Computed values

* atomic oxygen on the Al monolayer supported on Ir(111) at a strain of +0.8%: PET-MAD (a learned potential) O adsorption energy at 1/4 ML -5.16 eV, O adsorption energy from 1/4 to 1/2 ML -5.72 eV, O adsorption energy from 1/2 to 1 ML -6.35 eV, upright O vibration at 1/4 ML 482 cm⁻¹
* C-doped Cu Σ27(115) grain boundary (interstitial site 2): r2SCAN excess volume 0.531 Å, specific resistance 0.7017 fΩ m²
* O₂ on the Pt(111) surface with 1/2 monolayer of preadsorbed oxygen: BEEF-vdW (VASP) O2 dissociation barrier 1.3 eV, O2 dissociative adsorption energy 0.509 eV, work function before O2 arrives 6.32 eV
* O_ads on (110)-oriented W: HSE06 (our DFT code) O adsorption energy from 1/2 to 1 ML -3.60 eV
* Ru (101̄5) grain boundary with O at interstitial site 1, substitutional S at the loose site and substitutional C at the tight site: PET-MAD (a learned potential) segregation energy per defect -1.08 eV, boundary energy 0.123 J/m², excess volume 0.960 Å
* a (10-14) grain boundary in Ru with F for its tight atom: LDA (SIESTA, on a learned potential's structure, single-ζ, transmission mesh ang: 180) specific resistance 0.7163 fΩ m²
* S hopping along Si³⁺-O-Si⁴⁺ at a Si(110)/SiO2 interface, model C (across 12: Si-O-Si 136°) at -0.1% strain: PET-MAD (a learned potential) energy change in the hop -0.158 eV, migration barrier 0.793 eV
* P for Si in plane 1 (site 1, with 2 Ti, 1 Ge and 3 Si as neighbours) at a contact of amorphous Ti0.50(Si,Ge)0.50 on Si0.5Ge0.5, sample 4: r2SCAN (VASP, relaxed) segregation energy from the bulk -0.807 eV, shift of the electron barrier -0.0584 eV, volume added by the dopant 0.973 Å³
* As migration along Si¹⁺–O–Sn (Sn on the Si⁴⁺ site) at the Si(110)/SiO₂ interface (model A, crossing 34, ∠Si–O–Si = 164°) under +0.7% strain: r2SCAN (VASP, on a learned potential's structure, mesh: 2, spin orbit: False) formation energy relative to the atom in crystalline Si 2.95 eV, energy change in the hop -0.816 eV
* Ga migration along Ge–O–Si⁴⁺ (Ge replacing Si³⁺) at the Si(110)/SiO₂ interface under +1.0% strain (model A, across bridge 1, Si–O–Si angle 125°): r2SCAN (VASP, relaxed, arrangements: 3, spin orbit: False, test path: True) energy change in the hop 1.23 eV, migration barrier 1.26 eV
* O–Sn_Si–O hop of Ge at a roughened Si(001)/SiO₂ interface (Sn at the Si⁴⁺ position, around 10, θ(Si–O–Si) = 128° and 127°): PET-MAD (a learned potential) formation energy relative to the atom in crystalline Si 0.0863 eV, energy change in the hop 2.96 eV
* CO2 leaving F2(HO)Si-OCOF: CCSD(T) at the basis limit barrier 0.859 eV, reaction energy -1.075 eV
* B substituting for Si in atomic layer 2 of the interface between amorphous Ti₀.₅₀Si₀.₅₀ and Si (site 2, coordinated by 1 Ti and 4 Si, sample 26): r2SCAN (VASP, relaxed) segregation energy from the bulk -0.786 eV, shift of the electron barrier 0.0898 eV, volume added by the dopant -13.3 Å³
* oxygen adsorbed on Mo(110) after dosing 1000 L O₂ at 250 K: the mean of r2SCAN and BEEF-vdW adsorption energy of the last O atoms -3.22 eV, mean O adsorption energy -3.78 eV
* Cu Σ3(112) GB with two O interstitials (sites 1 and 3): r2SCAN (our DFT code, on a learned potential's structure, mesh ang: 32) segregation energy per defect -0.978 eV, boundary energy -1.33 J/m²
* Pt migration along Si⁴⁺-O-Si⁴⁺ in amorphous SiO₂ (model A, across site 12, Si-O-Si angle 129°): HSE06 energy change in the hop 0.262 eV, migration barrier 0.87 eV
* Ga substituting for Si in plane 5 (site 1, 4 Si neighbors) at the a-Ti₀.₅₀Si₀.₅₀/Si interface, sample 7: HSE06 + spin-orbit coupling segregation energy from the bulk -0.528 eV, shift of the electron barrier 0.995 eV
* As for Ge in plane 5 (site 3, with 3 Ge and 1 Si as neighbours) at a contact of amorphous Ti0.50(Si,Ge)0.50 on Si0.5Ge0.5, sample 9: a tunnelling model on HSE06 + spin-orbit coupling log10 of the contact resistivity in Ω cm² -9.51
* Co Σ5(310) GB with S and B interstitials at sites 1 and 3, respectively: r2SCAN (our DFT code) segregation energy per defect -1.89 eV, boundary energy -1.67 J/m²
* O/Re(1 ML)/Os/Pt(111): the mean of r2SCAN and BEEF-vdW O adsorption energy at 1/4 ML -3.55 eV, upright O vibration at 1/4 ML 528 cm⁻¹, energy of swapping the top two layers under oxygen 0.20 eV/atom
* elementary diffusion step of nitrogen along an O-Si⁴⁺-O linkage in amorphous SiO₂ (structure C, around site 33, Si-O-Si bridging angles 126° and 155°): HSE06 (CP2K, on a learned potential's structure) energy change in the hop 0.390 eV, migration barrier 3.18 eV
* Cu Σ17(410) grain boundary: r2SCAN (our DFT code, on a learned potential's structure) specific resistance 0.1299 fΩ m²
* a Σ9(114) grain boundary in Cu, second form, with Si in hole 1 and Si in hole 2: PET-MAD (a learned potential) segregation energy per defect 0.129 eV, boundary energy 0.893 J/m², excess volume 1.06 Å
* arsenic migration in the -1 charge state along the Si⁰–Si³⁺–O pathway in model A of the interface between (111) silicon and SiO₂ (entry 13, with Si–Si distance 2.34 Å and Si–O–Si angle 133°) under an applied strain of -7.0%: HSE06 (CP2K, on a learned potential's structure, spin orbit: False) formation energy relative to the atom in crystalline Si and a host with the same charge 1.36 eV, energy change in the hop 4.72 eV
* Ga_Ge substitutional defect with 3 Ti, 2 Ge and 1 Si nearest neighbors at site 4 in plane 1 of Si₀.₅Ge₀.₅/a-Ti₀.₅₀(Si,Ge)0.50 interface sample 9: r2SCAN (VASP, relaxed) segregation energy from the bulk -0.532 eV, shift of the electron barrier 0.137 eV, volume added by the dopant -2.62 Å³
* P migrating along the Si³⁺–O–Si³⁺ bridge at the Si(001)/SiO₂ interface (model B, site 6, ∠Si–O–Si = 137°): PET-MAD (a learned potential) formation energy relative to the atom in crystalline Si 4.55 eV, energy change in the hop -0.127 eV
* oxygen migrating by the Si²⁺–O–Si⁴⁺ pathway in model B of the +7.5%-strained Si(001)–SiO₂ interface (across 32, 168° Si–O–Si angle): HSE06 energy change in the hop -0.000100 eV, migration barrier 2.23 eV
* H₂FSi-CF₃ splitting off CF₂: ωB97M-V (Psi4) barrier 1.202 eV, reaction energy 0.555 eV
* B dopant occupying the Ge position at site 3, next to 5 Ti and 2 Ge, within amorphous Ti₀.₅₀(Si,Ge)0.50 in contact with Si₀.₅Ge₀.₅ (sample 3): r2SCAN (our DFT code, on VASP's structure) segregation energy from the bulk 0.128 eV, shift of the electron barrier -0.0279 eV
* Si₀.₅Ge₀.₅/amorphous Ni₀.₅₀(Si,Ge)0.50 interface (sample 1) with Ga in place of Si at site 2 of layer 2 (neighboring atoms: 2 Ge and 2 Si): r2SCAN (VASP, relaxed) segregation energy from the bulk -0.334 eV, shift of the electron barrier 0.288 eV, volume added by the dopant -0.704 Å³
* chemisorbed oxygen on Ag(111) with +3% lattice strain: the mean of r2SCAN and BEEF-vdW O adsorption energy at 1/4 ML -0.504 eV, O adsorption energy from 1/4 to 1/2 ML 0.459 eV, O adsorption energy from 1/2 to 1 ML 1.46 eV, change in work function at 1/4 ML 1.1 eV, upright O vibration at 1/4 ML 327 cm⁻¹, energy of swapping the top two layers under oxygen 0.00 eV/atom
* Si hopping along O-Si⁴⁺-S(for O) at a Si(001)/SiO2 interface, model A (around 32: Si-O-Si 167° and 165°) at -5.0% strain: HSE06 (VASP, on a learned potential's structure) formation energy relative to the atom in crystalline Si 4.60 eV, migration barrier 0.0309 eV